{"compound": "ScAlTa2O8 (scandium aluminum tantalum oxide)", "space_group": "Cmmm", "method": "MS1", "average volume per atom [Å^3/atom]": 11.2}